Calculations on rhombohedral LaAg3S3 (space group R-3) with r²SCAN yield an enthalpy of formation of -0.96 eV/atom.